Computed values

We ran PBE on a (112̄0)-oriented surface of Al1 In1 N3 Y1 [P3m1, trigonal] (d_slab = 9.7 Å) (remark: doubtful: it includes the strain energy of another functional's geometry) and found that its specific surface energy is 1.63 J/m².
When a (112̄0)-oriented surface of Hg2 Mg1 S2 Se1 [P3m1, trigonal] (d_slab = 8.4 Å) is calculated with PBEsol, the specific surface energy is 0.30 J/m².
We ran PBE on a (110)-oriented surface of Cu1 Sn4 [Ccce, orthorhombic] (d_slab = 11.1 Å) (remark: doubtful: it includes the strain energy of another functional's geometry) and found that its specific surface energy is 0.40 J/m².
When the (10-10) surface of Li2SnF6 [P-31m] (17.5 Å film) is calculated with r2SCAN, the specific surface energy is 0.37 J/m².
We ran r2SCAN on the (11-20) surface of NiCuAl [P3m1] (6.7 Å film) (remark: doubtful: it includes the strain energy of another functional's geometry) and found that its specific surface energy is 1.78 J/m².
We ran PBEsol on a (110)-oriented surface of zinc-blende AlP (d_slab = 7.7 Å) and found that its specific surface energy is 0.99 J/m².
When the (0001) surface of Ga2Se3 [R-3c] (8.8 Å film) is calculated with WC, the specific surface energy is -0.01 J/m².
We ran PET-MAD-S 1.6 (machine-learned potential) on a (110)-oriented surface of C4 Nb1 Ta3 [P4/mmm, tetragonal] (d_slab = 6.7 Å) and found that its specific surface energy is 1.57 J/m².
When a (010)-oriented surface of Hf1 N3 Ti1 Zr1 [Imm2, orthorhombic] (d_slab = 6.7 Å) is calculated with SevenNet-0 (machine-learned potential), the specific surface energy is 1.38 J/m².
When a (100)-oriented surface of As1 Ga6 P3 Sb2 [C2, monoclinic] (d_slab = 18.4 Å) is calculated with PBEsol (remark: doubtful: it includes the strain energy of another functional's geometry), the specific surface energy is 0.65 J/m².
We ran PET-MAD-S 1.6+D3(BJ) (machine-learned potential) on the (11-20) surface of InGaSb2 [P3m1] (4.5 Å film) and found that its specific surface energy is 0.49 J/m².
We ran PBEsol on the (10-10) surface of HfN [P63/mmc] (8.1 Å film) and found that its specific surface energy is 2.42 J/m².
When a (100)-oriented surface of Mo1 W1 [Cmmm, orthorhombic] (d_slab = 6.3 Å) is calculated with PBEsol, the specific surface energy is 3.99 J/m².
When a (112̄0)-oriented surface of Ca1 Ga2 [P6₃/mmc, hexagonal] (d_slab = 9.0 Å) is calculated with PET-OMat-S (machine-learned potential), the specific surface energy is 0.90 J/m².
When a (010)-oriented surface of In1 N4 Sc1 Y2 [C2/m, monoclinic] (d_slab = 5.0 Å) is calculated with r2SCAN+D3(BJ)-ATM, the specific surface energy is 2.68 J/m².
When a (001)-oriented surface of Hf2 N3 Ti1 [Immm, orthorhombic] (d_slab = 18.7 Å) is calculated with MACE-MPA-0 (machine-learned potential), the specific surface energy is 2.46 J/m².